Simulation summary

* Ca2Pt4GaGe3 (P-4m2): r²SCAN abs(CQ) for Ga 16.9 MHz, highest Ga NQR frequency 8.45 MHz
* Sc6NbO12 (R-3): r²SCAN abs(CQ) for Nb 61.1 MHz, highest Nb NQR frequency 10.2 MHz
* PdCuAu (I4mm): r²SCAN abs(CQ) for Cu 2.37 MHz, highest Cu NQR frequency 1.18 MHz
* PdAu2Bi (Pmmn): r²SCAN abs(CQ) for Bi 202 MHz, highest Bi NQR frequency 30.9 MHz
* ZnMnF4 (P21/c): r2SCAN+U abs(CQ) for Mn 25.8 MHz, highest Mn NQR frequency 7.74 MHz
* Ni2NbGa (P63/mmc): r²SCAN abs(CQ) for Nb 64.6 MHz, highest Nb NQR frequency 10.8 MHz, Ga-site Vzz 11.4 ×10²¹ V/m², η of the EFG at Ga 0.00, abs(CQ) for Ga 47.0 MHz, highest Ga NQR frequency 23.5 MHz
* Sr2BiGeS5 (Cmc21): r2SCAN+rVV10 abs(CQ) for Ge 34.6 MHz, highest Ge NQR frequency 5.64 MHz
* LiCo2P3O10 (P21/m): r2SCAN+U abs(CQ) for Co 90.6 MHz, highest Co NQR frequency 19.1 MHz
* K2Ni2USe4 (P-1): r²SCAN abs(CQ) for Ni 21.0 MHz, highest Ni NQR frequency 11.1 MHz
* Ba5Bi2AsO (Cmc21): r2SCAN+rVV10 abs(CQ) for O 0.788 MHz, highest O NQR frequency 0.235 MHz
* RbLiSrI4 (P21/m): r2SCAN+rVV10 abs(CQ) for Li 0.025 MHz, highest Li NQR frequency 0.013 MHz, Sr-site Vzz 3.81 ×10²¹ V/m², η of the EFG at Sr 0.75, abs(CQ) for Sr 28.1 MHz, highest Sr NQR frequency 4.47 MHz
* BaMgAg2In (I-4m2): r²SCAN abs(CQ) for Mg 1.69 MHz, highest Mg NQR frequency 0.507 MHz, Ag-site Vzz 7.37 ×10²¹ V/m², η of the EFG at Ag 0.43, In-site Vzz -5.45 ×10²¹ V/m², η of the EFG at In 0.00
* PuBrCl (P3m1): r2SCAN+rVV10 abs(CQ) for Cl 0.802 MHz, highest Cl NQR frequency 0.401 MHz
* MgHfZr (P4/nmm): r²SCAN abs(CQ) for Hf 47.0 MHz, highest Hf NQR frequency 10.1 MHz, Zr-site Vzz 2.07 ×10²¹ V/m², η of the EFG at Zr 0.00, abs(CQ) for Zr 8.80 MHz, highest Zr NQR frequency 2.64 MHz
* ScNiRuIn (Pmmm): r²SCAN abs(CQ) for Ni 4.26 MHz, highest Ni NQR frequency 2.31 MHz, Ru-site Vzz 6.95 ×10²¹ V/m², η of the EFG at Ru 0.99, abs(CQ) for Ru 77.3 MHz, highest Ru NQR frequency 20.5 MHz
* Ti3Cu2Ga (P4/mmm): r²SCAN abs(CQ) for Ga 34.7 MHz, highest Ga NQR frequency 17.4 MHz
* CsNaFeO3 (Cmcm): r2SCAN+U abs(CQ) for Na 1.78 MHz, highest Na NQR frequency 0.987 MHz, Fe-site Vzz -10.9 ×10²¹ V/m², η of the EFG at Fe 0.34
* Ba3ScRhO6 (R-3c): r²SCAN abs(CQ) for Sc 29.2 MHz, highest Sc NQR frequency 6.26 MHz, Rh-site Vzz 2.76 ×10²¹ V/m², η of the EFG at Rh 0.00, O-site Vzz 7.49 ×10²¹ V/m², η of the EFG at O 0.12
* LaCu11Ga (C2/m): r²SCAN abs(CQ) for Ga 19.5 MHz, highest Ga NQR frequency 10.4 MHz
* CoGeON (P4/mmm): r²SCAN abs(CQ) for Ge 45.6 MHz, highest Ge NQR frequency 7.59 MHz, O-site Vzz 3.81 ×10²¹ V/m², η of the EFG at O 0.24, abs(CQ) for O 2.36 MHz, highest O NQR frequency 0.699 MHz
* MgAl2Se2S2 (R-3m): r2SCAN+rVV10 abs(CQ) for S 12.0 MHz, highest S NQR frequency 6.02 MHz
* MgZn2O3 (Imm2): r²SCAN abs(CQ) for Zn 0.704 MHz, highest Zn NQR frequency 0.209 MHz
* LiSr3Be3(BO3)3F4 (R3m): r²SCAN abs(CQ) for Sr 19.2 MHz, highest Sr NQR frequency 3.16 MHz, Be-site Vzz 0.73 ×10²¹ V/m², η of the EFG at Be 0.10, abs(CQ) for Be 0.936 MHz, highest Be NQR frequency 0.469 MHz
* Ba2IrCuGa6 (R-3m): r²SCAN abs(CQ) for Cu 9.92 MHz, highest Cu NQR frequency 4.96 MHz, Ga-site Vzz -10.1 ×10²¹ V/m², η of the EFG at Ga 0.23, abs(CQ) for Ga 41.7 MHz, highest Ga NQR frequency 21.0 MHz